Relaxed structures from a DFT study of Ti on Ga's site at the As core of the 30° Shockley partial in GaAs (F-43m)

They can include metastable forms and reference structures, such as a clean host or a free molecule. Learned potentials proposed many of the starting structures, and made any amorphous part.

The defect in the dipole's cell (As288Ga287Ti, charge +1, net moment 1 μB), relaxed in r2SCAN:
576
Lattice="21.4436 -19.6645 0.9696 20.3312 19.6645 -0.8532 0 0 16.0337" pbc="T T T"
As 12.494 9.409 -0.358
Ga 28.723 10.224 -0.288
As 17.195 6.134 -0.183
As 24.151 6.122 -0.153
Ga 19.515 6.941 -0.152
Ga 26.458 6.936 -0.206
As 19.487 9.394 -0.166
As 26.426 9.387 -0.212
Ga 14.828 10.216 -0.233
Ga 21.803 10.203 -0.161
As 14.854 12.677 -0.206
Ga 24.111 13.468 -0.156
As 21.913 2.852 -0.071
Ga 17.26 3.683 -0.116
Ga 24.218 3.67 -0.097
As 21.801 12.658 -0.127
Ga 17.185 13.488 -0.135
As 24.129 15.92 -0.083
Ga 15.211 0.417 0.046
Ga 22.025 0.399 0.047
As 17.25 15.945 -0.047
Ga 19.58 16.777 -0.023
As 12.965 -0.449 0.115
Ga 26.861 -2.858 0.239
Ga 12.981 -2.91 0.276
As 29.294 -6.937 0.405
As 31.641 -3.586 0.396
Ga 10.727 -6.301 0.463
Ga 31.622 -6.068 0.497
As 10.751 -3.891 0.457
As 8.39 -7.008 0.591
Ga 6.094 -2.934 0.678
Ga 33.996 -2.809 0.86
As 6.185 -0.487 0.853
Ga 3.945 0.415 0.97
As 41.221 -0.424 1.102
Ga 38.933 0.414 1.164
As 4.229 2.865 1.216
As 34.161 -0.367 1.285
Ga 6.59 3.659 1.299
As 6.646 6.128 1.387
Ga 34.489 3.748 1.506
As 34.528 6.189 1.538
Ga 8.987 6.931 1.563
Ga 11.329 10.256 1.619
As 9.553 -0.6 1.66
As 11.425 2.812 1.698
As 32.191 2.992 1.677
As 13.69 6.134 1.724
Ga 29.909 6.996 1.672
As 29.892 9.435 1.692
Ga 13.742 3.677 1.802
As 27.622 6.134 1.79
Ga 16.018 6.947 1.806
As 16.001 9.404 1.785
As 22.961 9.389 1.84
Ga 18.325 10.214 1.836
Ga 25.271 10.202 1.801
As 25.263 12.654 1.831
As 18.432 2.859 1.911
As 25.382 2.855 1.912
Ga 20.745 3.671 1.921
Ga 27.68 3.678 1.851
As 20.679 6.124 1.861
Ga 22.992 6.936 1.852
As 18.339 12.671 1.872
Ga 20.658 13.487 1.888
As 23.218 -0.419 2.049
As 30.042 -0.41 1.955
Ga 11.748 0.386 2.049
Ga 25.519 0.402 2.011
As 20.709 15.944 1.974
Ga 23.025 16.775 1.953
As 16.272 -0.412 2.108
Ga 18.572 0.409 2.068
As 18.731 -16.787 2.212
Ga 21.043 -15.956 2.179
As 21.042 -3.684 2.19
Ga 16.404 -2.866 2.212
Ga 23.355 -2.871 2.193
As 21.108 -13.501 2.257
Ga 16.499 -12.668 2.314
Ga 23.429 -12.684 2.268
As 16.503 -10.218 2.335
As 23.451 -10.227 2.294
Ga 18.812 -9.404 2.292
Ga 25.776 -9.413 2.338
As 18.789 -6.951 2.273
As 25.768 -6.956 2.309
Ga 14.154 -6.154 2.346
Ga 21.102 -6.137 2.259
As 14.111 -3.699 2.296
As 28.051 -3.679 2.286
Ga 30.372 -2.822 2.323
Ga 28.093 -6.135 2.381
Ga 9.544 -2.981 2.379
Ga 32.168 0.652 2.382
As 30.45 -10.257 2.488
Ga 11.876 -9.439 2.464
As 11.86 -6.995 2.488
As 32.792 -6.932 2.537
Ga 7.235 -6.195 2.611
As 7.242 -3.75 2.657
Ga 35.133 -6.149 2.756
As 35.189 -3.69 2.844
Ti 7.534 0.443 2.799
Ga 37.543 -2.89 2.934
As 2.838 -0.425 2.976
Ga 0.554 0.422 3.034
As 37.788 -0.436 3.15
Ga 35.504 0.367 3.251
As 7.828 2.884 3.352
As 35.617 2.855 3.463
Ga 10.203 3.63 3.636
As 10.181 6.103 3.604
Ga 33.38 6.99 3.561
Ga 31.085 3.846 3.691
As 31.051 6.26 3.68
Ga 12.507 6.948 3.704
As 12.499 9.419 3.652
Ga 28.737 10.224 3.716
As 14.926 2.858 3.849
As 28.842 2.859 3.843
As 17.19 6.128 3.827
Ga 26.465 6.947 3.8
As 19.489 9.396 3.842
As 26.432 9.399 3.795
Ga 14.83 10.227 3.777
Ga 21.806 10.21 3.848
As 14.848 12.689 3.806
As 21.917 2.854 3.935
Ga 17.253 3.673 3.896
Ga 24.22 3.67 3.91
As 24.159 6.125 3.854
Ga 19.511 6.939 3.858
As 21.815 12.668 3.881
Ga 17.179 13.491 3.878
Ga 24.129 13.485 3.852
As 24.173 15.946 3.928
Ga 22.059 0.403 4.043
Ga 28.913 0.379 3.98
As 17.234 15.948 3.973
Ga 19.561 16.778 3.991
As 19.764 -0.416 4.062
As 26.627 -0.423 4.058
Ga 15.046 0.412 4.08
As 22.187 -16.782 4.178
Ga 17.577 -15.962 4.231
Ga 24.519 -15.955 4.191
As 17.575 -3.688 4.213
As 24.531 -3.691 4.221
Ga 19.877 -2.868 4.184
As 12.718 -0.432 4.178
As 17.641 -13.504 4.302
As 24.587 -13.499 4.275
Ga 19.951 -12.681 4.267
Ga 26.918 -12.682 4.34
As 19.967 -10.225 4.294
Ga 15.349 -9.41 4.35
Ga 22.284 -9.41 4.293
As 15.327 -6.961 4.335
As 22.267 -6.955 4.272
Ga 17.631 -6.14 4.278
Ga 24.587 -6.144 4.298
Ga 12.933 -2.881 4.289
Ga 26.849 -2.867 4.255
As 13.05 -10.239 4.435
As 26.952 -10.221 4.356
As 29.298 -6.932 4.412
As 31.658 -3.583 4.401
Ga 29.286 -9.404 4.464
Ga 10.667 -6.131 4.475
Ga 31.629 -6.066 4.503
As 10.626 -3.648 4.475
As 8.383 -6.993 4.598
Ga 6.157 -2.899 4.72
Ga 34.037 -2.846 4.854
As 6.365 -0.425 4.873
Ga 32.252 0.648 4.865
Ga 4.052 0.425 4.966
As 41.155 -0.421 5.129
Ga 38.865 0.417 5.205
As 4.25 2.884 5.219
As 34.378 -0.433 5.28
Ga 6.588 3.733 5.316
As 6.643 6.178 5.392
Ga 34.51 3.752 5.484
As 34.537 6.192 5.545
As 32.228 2.973 5.641
Ga 8.994 6.944 5.57
Ga 11.33 10.263 5.629
As 11.395 2.8 5.728
As 13.682 6.121 5.739
Ga 29.904 7.004 5.71
As 29.89 9.441 5.711
Ga 13.731 3.658 5.823
Ga 27.672 3.682 5.83
As 27.618 6.138 5.798
Ga 16.012 6.94 5.816
As 15.998 9.399 5.791
As 22.96 9.388 5.848
Ga 18.325 10.21 5.843
Ga 25.269 10.197 5.811
As 25.256 12.647 5.845
As 18.438 2.859 5.917
As 25.376 2.855 5.921
Ga 20.749 3.671 5.928
As 20.682 6.124 5.868
Ga 22.994 6.935 5.857
As 18.341 12.667 5.877
Ga 20.661 13.487 5.893
As 30.241 -0.353 5.95
Ga 18.59 0.408 6.038
Ga 25.483 0.401 6.048
As 20.713 15.945 5.973
Ga 23.027 16.783 5.95
As 16.297 -0.419 6.052
As 23.192 -0.422 6.075
As 18.716 -16.785 6.224
Ga 21.032 -15.952 6.19
As 21.039 -3.686 6.203
Ga 16.407 -2.871 6.204
Ga 23.351 -2.873 6.205
As 21.103 -13.498 6.266
Ga 16.505 -12.665 6.319
Ga 23.424 -12.675 6.277
As 16.505 -10.216 6.347
As 23.452 -10.219 6.302
Ga 18.814 -9.403 6.303
Ga 25.778 -9.405 6.349
As 18.788 -6.951 6.286
As 25.776 -6.946 6.318
Ga 14.16 -6.16 6.339
Ga 21.1 -6.139 6.27
As 14.115 -3.707 6.273
As 28.075 -3.659 6.291
Ga 30.401 -2.785 6.321
Ga 11.615 0.39 6.255
Ga 11.876 -9.441 6.436
As 11.862 -6.999 6.425
Ga 28.105 -6.12 6.388
As 30.453 -10.248 6.497
As 32.79 -6.927 6.549
Ga 7.227 -6.212 6.626
Ga 9.52 -2.999 6.605
As 7.224 -3.77 6.707
Ga 35.129 -6.145 6.777
As 35.174 -3.686 6.88
As 2.847 -0.414 6.936
Ga 37.523 -2.876 6.956
Ga 0.565 0.427 7.004
Ga 7.326 0.443 6.987
As 9.501 -0.606 7.245
As 37.705 -0.416 7.205
Ga 35.408 0.443 7.34
As 7.756 2.86 7.313
As 35.599 2.901 7.483
Ga 10.151 3.611 7.644
As 10.156 6.089 7.614
Ga 33.373 6.993 7.566
Ga 31.087 3.726 7.677
As 31.072 6.178 7.677
Ga 12.491 6.939 7.713
As 12.494 9.412 7.66
Ga 28.723 10.223 7.726
As 28.814 2.883 7.841
As 17.197 6.135 7.835
Ga 26.458 6.935 7.811
As 26.426 9.387 7.804
Ga 14.829 10.217 7.784
As 14.854 12.679 7.811
Ga 28.999 0.439 7.914
As 14.952 2.856 7.856
As 21.913 2.852 7.946
Ga 17.264 3.684 7.901
Ga 24.219 3.67 7.92
As 24.151 6.122 7.864
Ga 19.517 6.943 7.866
As 19.488 9.397 7.852
Ga 21.805 10.207 7.856
As 21.804 12.663 7.891
Ga 17.184 13.489 7.882
Ga 24.114 13.478 7.862
As 24.135 15.933 7.938
As 26.699 -0.41 8.035
As 17.248 15.946 7.97
Ga 19.577 16.779 7.995
As 12.962 -0.455 8.14
As 19.723 -0.415 8.078
Ga 15.21 0.415 8.062
Ga 22.026 0.399 8.061
As 22.189 -16.779 8.179
Ga 17.577 -15.956 8.247
Ga 24.518 -15.946 8.194
As 17.56 -3.685 8.222
As 24.541 -3.684 8.227
Ga 19.866 -2.867 8.193
As 17.64 -13.499 8.313
As 24.586 -13.492 8.28
Ga 19.951 -12.68 8.279
As 19.97 -10.224 8.304
Ga 22.287 -9.408 8.304
As 15.313 -6.96 8.345
As 22.272 -6.952 8.281
Ga 17.62 -6.139 8.287
Ga 24.593 -6.139 8.306
Ga 12.985 -2.916 8.292
Ga 26.861 -2.859 8.256
Ga 26.916 -12.675 8.36
As 13.03 -10.222 8.44
As 26.95 -10.216 8.37
Ga 15.339 -9.412 8.358
As 29.294 -6.931 8.423
As 31.642 -3.584 8.414
Ga 29.285 -9.404 8.475
Ga 10.729 -6.304 8.475
Ga 31.623 -6.065 8.515
As 10.754 -3.893 8.473
As 8.392 -7.007 8.605
Ga 6.098 -2.901 8.731
Ga 33.996 -2.807 8.878
As 6.128 -0.428 8.907
Ga 3.893 0.449 8.997
As 41.212 -0.421 9.125
Ga 38.926 0.415 9.184
As 4.216 2.89 9.232
As 34.162 -0.366 9.302
Ga 6.578 3.693 9.307
As 6.636 6.15 9.402
Ga 34.489 3.748 9.523
As 34.528 6.19 9.554
Ga 8.982 6.936 9.583
Ga 11.328 10.257 9.638
As 11.428 2.812 9.706
As 32.191 2.992 9.694
As 13.69 6.133 9.742
Ga 29.91 6.992 9.687
As 29.893 9.43 9.705
As 9.578 -0.621 9.776
Ga 13.745 3.677 9.818
As 27.623 6.132 9.806
Ga 16.018 6.947 9.824
As 16 9.404 9.802
Ga 25.271 10.2 9.817
As 25.262 12.652 9.847
As 18.435 2.858 9.928
As 25.382 2.854 9.928
Ga 20.747 3.671 9.938
Ga 27.68 3.677 9.868
As 20.68 6.124 9.878
Ga 22.992 6.936 9.869
As 22.961 9.389 9.857
Ga 18.325 10.214 9.853
As 18.338 12.671 9.889
Ga 20.657 13.487 9.906
As 30.042 -0.409 9.972
Ga 25.519 0.401 10.027
As 20.707 15.945 9.992
Ga 23.022 16.775 9.972
As 16.28 -0.415 10.119
As 23.218 -0.42 10.065
Ga 11.764 0.396 10.076
Ga 18.577 0.409 10.081
As 18.728 -16.786 10.23
Ga 21.039 -15.953 10.198
As 21.042 -3.685 10.206
Ga 16.41 -2.869 10.226
Ga 23.356 -2.872 10.21
As 21.106 -13.499 10.275
Ga 16.499 -12.668 10.331
Ga 23.425 -12.679 10.289
As 23.45 -10.224 10.313
Ga 18.812 -9.404 10.31
As 18.789 -6.951 10.29
As 25.767 -6.952 10.33
Ga 21.102 -6.138 10.276
As 14.118 -3.706 10.31
As 28.051 -3.678 10.304
Ga 30.372 -2.821 10.34
As 16.503 -10.218 10.352
Ga 25.773 -9.407 10.362
Ga 14.158 -6.16 10.361
Ga 28.093 -6.133 10.4
Ga 9.555 -3.013 10.406
Ga 32.168 0.653 10.4
As 30.449 -10.254 10.507
Ga 11.878 -9.446 10.476
As 11.865 -7.005 10.497
As 32.792 -6.932 10.554
Ga 7.234 -6.205 10.625
As 7.251 -3.76 10.676
Ga 35.133 -6.149 10.774
Ga 7.494 0.415 10.777
As 35.188 -3.69 10.861
Ga 37.541 -2.889 10.952
As 2.822 -0.424 11
Ga 0.541 0.423 11.059
As 37.786 -0.435 11.17
Ga 35.503 0.368 11.271
As 7.799 2.827 11.293
As 35.616 2.856 11.481
Ga 10.174 3.591 11.634
As 10.164 6.075 11.617
Ga 33.38 6.989 11.578
Ga 31.085 3.846 11.708
As 31.051 6.26 11.697
Ga 12.493 6.934 11.72
As 12.494 9.408 11.668
Ga 28.738 10.215 11.729
As 17.19 6.128 11.843
Ga 26.465 6.945 11.816
As 26.432 9.396 11.811
Ga 14.825 10.221 11.793
As 14.845 12.685 11.822
As 14.929 2.856 11.864
As 28.842 2.859 11.861
Ga 17.254 3.673 11.912
Ga 24.22 3.669 11.927
As 24.159 6.123 11.87
Ga 19.511 6.939 11.875
As 19.489 9.395 11.859
Ga 21.806 10.209 11.864
As 21.815 12.667 11.897
Ga 17.176 13.489 11.895
Ga 24.129 13.484 11.869
As 24.179 15.943 11.941
Ga 28.913 0.379 11.998
As 21.917 2.853 11.952
As 17.231 15.946 11.99
Ga 19.558 16.776 12.009
As 19.765 -0.417 12.078
As 26.626 -0.422 12.075
Ga 15.066 0.411 12.092
Ga 22.06 0.402 12.06
As 22.182 -16.78 12.196
Ga 24.512 -15.95 12.213
As 17.576 -3.688 12.23
As 24.53 -3.69 12.24
Ga 19.878 -2.869 12.201
As 12.749 -0.44 12.185
Ga 17.576 -15.961 12.25
As 17.64 -13.503 12.32
As 24.585 -13.496 12.296
Ga 19.95 -12.681 12.287
As 19.966 -10.224 12.313
Ga 22.283 -9.409 12.314
As 22.266 -6.954 12.291
Ga 17.631 -6.141 12.295
Ga 24.586 -6.144 12.319
Ga 12.944 -2.89 12.302
Ga 26.849 -2.866 12.273
Ga 26.917 -12.684 12.366
As 26.951 -10.222 12.378
Ga 15.349 -9.411 12.367
As 15.327 -6.963 12.353
As 29.298 -6.932 12.43
As 31.658 -3.583 12.418
As 13.05 -10.24 12.452
Ga 29.285 -9.405 12.484
Ga 10.677 -6.157 12.487
Ga 31.628 -6.066 12.52
As 10.646 -3.683 12.485
As 8.388 -7.004 12.608
Ga 6.168 -2.907 12.728
As 6.402 -0.442 12.831
Ga 34.037 -2.846 12.872
Ga 32.252 0.648 12.883
Ga 4.082 0.415 12.961
As 41.152 -0.424 13.154
Ga 38.863 0.416 13.227
As 4.25 2.871 13.229
As 34.376 -0.433 13.299
Ga 6.601 3.67 13.299
As 6.65 6.134 13.397
Ga 34.509 3.753 13.502
As 34.535 6.193 13.564
Ga 8.989 6.93 13.583
Ga 11.327 10.257 13.645
As 11.39 2.79 13.733
As 32.227 2.973 13.658
Ga 29.904 7.004 13.727
As 29.89 9.44 13.729
Ga 13.725 3.654 13.833
Ga 27.672 3.682 13.847
As 13.678 6.117 13.753
As 27.617 6.138 13.815
Ga 16.009 6.938 13.831
As 15.997 9.397 13.807
Ga 25.268 10.193 13.826
As 18.438 2.858 13.934
As 25.375 2.855 13.938
Ga 20.749 3.671 13.945
As 20.681 6.123 13.885
Ga 22.993 6.933 13.873
As 22.959 9.385 13.864
Ga 18.323 10.208 13.86
As 25.256 12.642 13.86
As 18.34 12.666 13.893
Ga 20.66 13.485 13.909
As 30.241 -0.353 13.967
As 20.714 15.942 13.988
Ga 23.03 16.776 13.962
As 16.302 -0.419 14.072
As 23.191 -0.422 14.093
Ga 18.593 0.409 14.057
Ga 25.482 0.401 14.066
As 18.716 -16.785 14.243
Ga 21.032 -15.954 14.211
As 21.038 -3.685 14.222
Ga 16.409 -2.871 14.222
Ga 23.35 -2.872 14.223
Ga 11.636 0.38 14.239
As 21.103 -13.499 14.285
Ga 16.504 -12.664 14.338
Ga 23.425 -12.678 14.3
As 23.452 -10.221 14.322
Ga 18.812 -9.403 14.322
As 18.787 -6.95 14.305
As 25.776 -6.949 14.337
Ga 21.099 -6.138 14.289
As 14.117 -3.708 14.294
As 28.074 -3.66 14.308
Ga 30.4 -2.786 14.338
As 16.504 -10.215 14.365
Ga 25.779 -9.409 14.371
As 11.864 -7.003 14.447
Ga 14.16 -6.16 14.358
Ga 28.104 -6.121 14.406
As 30.451 -10.259 14.512
Ga 11.877 -9.444 14.456
As 32.788 -6.932 14.565
Ga 7.231 -6.23 14.636
Ga 9.534 -3.028 14.597
As 7.236 -3.795 14.705
Ga 35.127 -6.148 14.794
As 35.173 -3.688 14.897
As 2.873 -0.422 14.941
Ga 7.37 0.411 14.947
Ga 37.522 -2.878 14.973
Ga 0.585 0.421 15.018
As 9.547 -0.636 15.169
As 37.703 -0.418 15.224
As 7.765 2.835 15.325
Ga 35.407 0.443 15.358
As 35.599 2.901 15.501
As 10.157 6.079 15.628
Ga 33.372 6.995 15.586
Ga 10.155 3.598 15.659
Ga 31.086 3.727 15.695
As 31.071 6.179 15.696
Ga 12.489 6.935 15.728
Ga 28.999 0.439 15.932
As 14.946 2.856 15.871
As 28.814 2.883 15.859
As 19.722 -0.414 16.098
As 26.698 -0.41 16.052
As 22.196 -16.784 16.196
Ga 24.529 -15.962 16.212
As 17.559 -3.683 16.242
As 24.54 -3.684 16.245
Ga 19.864 -2.866 16.211
Ga 17.577 -15.957 16.266
As 17.639 -13.5 16.331
As 24.592 -13.505 16.297
Ga 19.951 -12.68 16.297
As 19.97 -10.224 16.321
Ga 22.286 -9.408 16.322
As 22.272 -6.952 16.298
Ga 17.618 -6.137 16.306
Ga 24.593 -6.139 16.323
Ga 26.928 -12.704 16.368
As 26.954 -10.237 16.385
Ga 15.337 -9.41 16.377
As 15.311 -6.957 16.365
As 13.029 -10.22 16.462
Ga 29.285 -9.41 16.489
